formula & space group & functional & result & observed \\
\hline
Cd4SeS3 & Pmn21 & r²SCAN+rVV10 & spontaneous polarisation 51.9 μC/cm2; switching energy barrier ΔE (upper limit) 75.6 meV per atom; potential-well depth of the polar phase (upper limit) 75.6 meV per atom; upper limit on the intrinsic ferroelectric switching field E$_{sw}$ 21.6 MV/cm; energy of the nonpolar reference structure relative to the polar phase 75.6 meV per atom & - \\
monoclinic Pb$_5$Zr$_4$TiO$_{15}$ & Cm, monoclinic & r²SCAN & spontaneous polarisation 80.5 μC/cm2; switching energy barrier ΔE (upper limit) 36.7 meV per atom; potential-well depth of the polar phase (upper limit) 35.3 meV per atom; upper limit on the intrinsic ferroelectric switching field E$_{sw}$ 14.4 MV/cm; energy of the nonpolar reference structure relative to the polar phase 35.3 meV per atom & - \\
K2Hg3Ge2S8 & C2 & r²SCAN+rVV10 & spontaneous polarisation 48.4 μC/cm2; switching energy barrier ΔE (upper limit) 254 meV per atom; potential-well depth of the polar phase (upper limit) 57.1 meV per atom; upper limit on the intrinsic ferroelectric switching field E$_{sw}$ 125 MV/cm; energy of the nonpolar reference structure relative to the polar phase 57.1 meV per atom & - \\
LiNbO3-type LiOsO$_3$ & - & r²SCAN & spontaneous polarisation 26.2 μC/cm2; switching energy barrier ΔE (upper limit) 6.7 meV per atom; potential-well depth of the polar phase (upper limit) 6.7 meV per atom; upper limit on the intrinsic ferroelectric switching field E$_{sw}$ 6.5 MV/cm; energy of the nonpolar reference structure relative to the polar phase 6.7 meV per atom & - \\
orthorhombic KNiPO$_4$ & Pna2$_1$, orthorhombic & r²SCAN+U & spontaneous polarisation 18.5 μC/cm2; switching energy barrier ΔE (upper limit) 79.1 meV per atom; potential-well depth of the polar phase (upper limit) 31.3 meV per atom; upper limit on the intrinsic ferroelectric switching field E$_{sw}$ 150 MV/cm; energy of the nonpolar reference structure relative to the polar phase 31.3 meV per atom & - \\
Ba2TiOF6 & Cc & r²SCAN & spontaneous polarisation 36.1 μC/cm2; switching energy barrier ΔE (upper limit) 101 meV per atom; potential-well depth of the polar phase (upper limit) 95.0 meV per atom; upper limit on the intrinsic ferroelectric switching field E$_{sw}$ 87.8 MV/cm; energy of the nonpolar reference structure relative to the polar phase 95.0 meV per atom & - \\
monoclinic KLaGeSe$_4$ & P2$_1$, monoclinic & r²SCAN+rVV10 & spontaneous polarisation 8.8 μC/cm2; switching energy barrier ΔE (upper limit) 4.5 meV per atom; potential-well depth of the polar phase (upper limit) 4.5 meV per atom; upper limit on the intrinsic ferroelectric switching field E$_{sw}$ 4.4 MV/cm; energy of the nonpolar reference structure relative to the polar phase 4.5 meV per atom & - \\
Ba5Mo2O10 & Cc & r²SCAN+U & spontaneous polarisation 14.4 μC/cm2; switching energy barrier ΔE (upper limit) 19.9 meV per atom & - \\
rhombohedral Bi$_2$ZnMnO$_6$ & R3, rhombohedral & r²SCAN+U & spontaneous polarisation 90.2 μC/cm2; switching energy barrier ΔE (upper limit) 49.0 meV per atom; potential-well depth of the polar phase (upper limit) 11.5 meV per atom; upper limit on the intrinsic ferroelectric switching field E$_{sw}$ 27.9 MV/cm; energy of the nonpolar reference structure relative to the polar phase 11.5 meV per atom & - \\
Mg2MnWO6 & R3 & r²SCAN+U & spontaneous polarisation 84.0 μC/cm2; switching energy barrier ΔE (upper limit) 82.1 meV per atom; potential-well depth of the polar phase (upper limit) 48.9 meV per atom; upper limit on the intrinsic ferroelectric switching field E$_{sw}$ 57.0 MV/cm; energy of the nonpolar reference structure relative to the polar phase 48.9 meV per atom & - \\
LiGaGe-type LiZnSb & - & r²SCAN & spontaneous polarisation 54.4 μC/cm2; switching energy barrier ΔE (upper limit) 106 meV per atom; potential-well depth of the polar phase (upper limit) 106 meV per atom; upper limit on the intrinsic ferroelectric switching field E$_{sw}$ 20.8 MV/cm; energy of the nonpolar reference structure relative to the polar phase 106 meV per atom & - \\
Ruddlesden–Popper Ca$_3$Mn$_2$O$_7$ & Cmc2$_1$, orthorhombic & r²SCAN+U & spontaneous polarisation 3.6 μC/cm2; switching energy barrier ΔE (upper limit) 4.1 meV per atom; potential-well depth of the polar phase (upper limit) 4.1 meV per atom; upper limit on the intrinsic ferroelectric switching field E$_{sw}$ 26.1 MV/cm; energy of the nonpolar reference structure relative to the polar phase 4.1 meV per atom & - \\
monoclinic ordered In$_{0.5}$Ga$_{1.5}$O$_3$ & Cm, monoclinic & r²SCAN & spontaneous polarisation 46.6 μC/cm2; switching energy barrier ΔE (upper limit) 21.8 meV per atom; potential-well depth of the polar phase (upper limit) -10.1 meV per atom; upper limit on the intrinsic ferroelectric switching field E$_{sw}$ 15.6 MV/cm; energy of the nonpolar reference structure relative to the polar phase -10.1 meV per atom & - \\
BaInAsO & Pmc21 & r²SCAN+rVV10 & spontaneous polarisation 30.6 μC/cm2; switching energy barrier ΔE (upper limit) 78.5 meV per atom; potential-well depth of the polar phase (upper limit) 78.5 meV per atom; upper limit on the intrinsic ferroelectric switching field E$_{sw}$ 24.1 MV/cm; energy of the nonpolar reference structure relative to the polar phase 78.5 meV per atom & - \\
trigonal Sr$_{10}$O(PO$_4$)$_6$ & P3, trigonal & r²SCAN & spontaneous polarisation 2.3 μC/cm2; switching energy barrier ΔE (upper limit) 1.2 meV per atom; potential-well depth of the polar phase (upper limit) 1.2 meV per atom; upper limit on the intrinsic ferroelectric switching field E$_{sw}$ 9.1 MV/cm; energy of the nonpolar reference structure relative to the polar phase 1.2 meV per atom & - \\
high-temperature hexagonal BaAl$_2$O$_4$ & - & r²SCAN & spontaneous polarisation 0.0 μC/cm2 & - \\
monoclinic ordered Mg$_{0.75}$Zn$_{0.25}$O & Cm, monoclinic & r²SCAN & spontaneous polarisation 76.9 μC/cm2; switching energy barrier ΔE (upper limit) 152 meV per atom; potential-well depth of the polar phase (upper limit) -60.4 meV per atom; upper limit on the intrinsic ferroelectric switching field E$_{sw}$ 72.4 MV/cm; energy of the nonpolar reference structure relative to the polar phase -58.5 meV per atom & - \\
orthorhombic Ba$_2$Fe$_2$O$_5$ & Imma, orthorhombic & r²SCAN+U & spontaneous polarisation 0.0 μC/cm2 & - \\
orthorhombic CaAlO(BO$_3$) & Ccc2, orthorhombic & r²SCAN & spontaneous polarisation 9.2 μC/cm2; switching energy barrier ΔE (upper limit) 2.2 meV per atom; potential-well depth of the polar phase (upper limit) 2.2 meV per atom; upper limit on the intrinsic ferroelectric switching field E$_{sw}$ 4.6 MV/cm; energy of the nonpolar reference structure relative to the polar phase 2.2 meV per atom & - \\
orthorhombic ordered Mg$_{0.5}$Zn$_{0.5}$O & Pmc2$_1$, orthorhombic & r²SCAN & spontaneous polarisation 80.8 μC/cm2; switching energy barrier ΔE (upper limit) 27.6 meV per atom; potential-well depth of the polar phase (upper limit) -4.4 meV per atom; upper limit on the intrinsic ferroelectric switching field E$_{sw}$ 17.6 MV/cm; energy of the nonpolar reference structure relative to the polar phase 9.2 meV per atom & - \\
rhombohedral perovskite CsGeBr$_3$ & - & r²SCAN+rVV10 & spontaneous polarisation 19.5 μC/cm2; switching energy barrier ΔE (upper limit) 9.7 meV per atom; potential-well depth of the polar phase (upper limit) 9.7 meV per atom; upper limit on the intrinsic ferroelectric switching field E$_{sw}$ 3.8 MV/cm; energy of the nonpolar reference structure relative to the polar phase 9.7 meV per atom & - \\
rhombohedral SnNb$_2$O$_6$ & R3, rhombohedral & r²SCAN & spontaneous polarisation 10.9 μC/cm2; switching energy barrier ΔE (upper limit) 5.9 meV per atom; potential-well depth of the polar phase (upper limit) 5.9 meV per atom; upper limit on the intrinsic ferroelectric switching field E$_{sw}$ 9.6 MV/cm; energy of the nonpolar reference structure relative to the polar phase 5.9 meV per atom & - \\
rhombohedral Sr$_{14}$Sn$_3$As$_{12}$ & R3, rhombohedral & r²SCAN+rVV10 & spontaneous polarisation 19.4 μC/cm2; switching energy barrier ΔE (upper limit) 73.3 meV per atom; potential-well depth of the polar phase (upper limit) 73.3 meV per atom; upper limit on the intrinsic ferroelectric switching field E$_{sw}$ 34.0 MV/cm; energy of the nonpolar reference structure relative to the polar phase 73.3 meV per atom & - \\
orthorhombic Ag$_2$SnTeS$_2$ & Cmc2$_1$, orthorhombic & r²SCAN+rVV10 & spontaneous polarisation 50.7 μC/cm2; switching energy barrier ΔE (upper limit) 100 meV per atom; potential-well depth of the polar phase (upper limit) 100 meV per atom; upper limit on the intrinsic ferroelectric switching field E$_{sw}$ 23.7 MV/cm; energy of the nonpolar reference structure relative to the polar phase 100 meV per atom & - \\
LuInO3 & P63cm & r²SCAN & spontaneous polarisation 10.7 μC/cm2; switching energy barrier ΔE (upper limit) 7.2 meV per atom; potential-well depth of the polar phase (upper limit) 7.2 meV per atom; upper limit on the intrinsic ferroelectric switching field E$_{sw}$ 12.3 MV/cm; energy of the nonpolar reference structure relative to the polar phase 7.2 meV per atom & - \\
monoclinic BaSn$_2$O$_3$ & C2, monoclinic & r²SCAN & spontaneous polarisation 9.1 μC/cm2; switching energy barrier ΔE (upper limit) 23.1 meV per atom; potential-well depth of the polar phase (upper limit) 23.1 meV per atom; upper limit on the intrinsic ferroelectric switching field E$_{sw}$ 31.2 MV/cm; energy of the nonpolar reference structure relative to the polar phase 23.1 meV per atom & - \\
orthorhombic MoO$_3$ & Pna2$_1$, orthorhombic & r²SCAN & spontaneous polarisation 5.7 μC/cm2; switching energy barrier ΔE (upper limit) 0.3 meV per atom; potential-well depth of the polar phase (upper limit) 0.3 meV per atom; upper limit on the intrinsic ferroelectric switching field E$_{sw}$ 1.0 MV/cm; energy of the nonpolar reference structure relative to the polar phase 0.3 meV per atom & - \\
LiTaO3 & R3m & r²SCAN & spontaneous polarisation 72.6 μC/cm2; switching energy barrier ΔE (upper limit) 62.7 meV per atom; potential-well depth of the polar phase (upper limit) 62.7 meV per atom; upper limit on the intrinsic ferroelectric switching field E$_{sw}$ 17.5 MV/cm; energy of the nonpolar reference structure relative to the polar phase 62.7 meV per atom & LiTaO3 (lithium niobate type, R3c): spontaneous polarisation 50 μC/cm² (maximum value) \\
tetragonal Ba$_4$Bi$_2$O & I4mm, tetragonal & r²SCAN+rVV10 & spontaneous polarisation 9.3 μC/cm2; switching energy barrier ΔE (upper limit) 4.4 meV per atom; potential-well depth of the polar phase (upper limit) 4.4 meV per atom; upper limit on the intrinsic ferroelectric switching field E$_{sw}$ 3.1 MV/cm; energy of the nonpolar reference structure relative to the polar phase 4.4 meV per atom & - \\
orthorhombic In$_2$AlN$_3$ & Cmc2$_1$, orthorhombic & r²SCAN & spontaneous polarisation 113 μC/cm2; switching energy barrier ΔE (upper limit) 176 meV per atom; potential-well depth of the polar phase (upper limit) 176 meV per atom; upper limit on the intrinsic ferroelectric switching field E$_{sw}$ 32.9 MV/cm; energy of the nonpolar reference structure relative to the polar phase 176 meV per atom & - \\
KTcCl3 & C2/c & r²SCAN+rVV10 & spontaneous polarisation 0.0 μC/cm2 & - \\
orthorhombic Ba$_2$BiAlS$_5$ & Cmc2$_1$, orthorhombic & r²SCAN+rVV10 & spontaneous polarisation 26.0 μC/cm2; switching energy barrier ΔE (upper limit) 197 meV per atom; potential-well depth of the polar phase (upper limit) 166 meV per atom; upper limit on the intrinsic ferroelectric switching field E$_{sw}$ 117 MV/cm; energy of the nonpolar reference structure relative to the polar phase 166 meV per atom & - \\